Computed values

Crystal  Symmetry  System  Theory  Remark  Result
Sr2HfTiO6  P4/mmm  -1% uniaxial strain along [100]  PBEsol  -  m$_{e}$* 0.64 m_e
ScIn$_{2}$AlO$_{6}$  P-6m2, no. 187  in the unit cell of ScGa$_{2}$AlO$_{6}$  PBE  doubtful  hole effective mass (harmonic mean over directions) 2.494 m_e
KBiHf$_{2}$O$_{6}$  Pmm2, no. 25  -  PBEsol  doubtful  hole effective mass (harmonic mean over directions) 1.681 m_e
TaNbC  P2/m  -  PET-OMat-S (machine-learned potential)  -  G$_{Hill}$ 100.2 GPa; polycrystalline Young's modulus (Hill) 261.2 GPa; Poisson's ratio from the Hill-averaged bulk and shear moduli 0.303; speed of sound (longitudinal, polycrystalline) 5.624 km/s; transverse sound velocity v$_{t}$ of the polycrystalline aggregate 2.992 km/s; θ$_{D}$ from elastic constants 411.7 K
Ti6GaBSb  P-6  at 4 GPa  r2SCAN  -  computed electronic band gap 0.00 eV
LuYAl2O6  Pmma, orthorhombic  Pmma chemical order, 67% hetero-pairs  PBEsol  -  volume per atom 10.0 Å3/atom
Ba2ZrNbO6  P4/mmm  -1.6% biaxial strain in the (100) plane  PET-OMAD-S (machine-learned potential)  -  volume per atom 13.8 Å3/atom
ordered NiSi$_{0.25}$Ge$_{0.75}$  Pm, no. 6  under uniaxial strain of +2% in the [010] direction, other dimensions fixed  PET-OMAD-S (machine-learned potential)  -  E$_{strained}$ − E$_{unstrained}$ 2.953 meV/atom; uniaxial stress (+ tensile, − compressive) 3.667 GPa
Ga$_{5}$Sb$_{4}$Bi  I-4m2, no. 119  in the unit cell of In$_{5}$Sb$_{4}$Bi  PBEsol  doubtful  DOS near E$_{F}$ (about ±0.2 eV) 0.120 states/eV per atom
HfW  Pm-3m, no. 221  -  WC  doubtful: it includes the strain energy of another functional's geometry  relative energy E$_{rel}$ (reference: P4/mmm structure) -162.0 meV/atom
GeBi$_{3}$SbTe$_{7}$  P3m1, no. 156  -  optB88-vdW  -  formation energy per atom -0.20 eV atom⁻¹
Na$_{3}$CuH$_{4}$O$_{4}$  Cm, no. 8  -  PBEsol  -  volume per atom 10.3 Å3/atom